Hf2ZrCN2 (P4/nmm), (001) surface, slab: large | r2SCAN | CO adsorption energy using the regularized-restored SCAN (r²SCAN) functional: -0.80 eV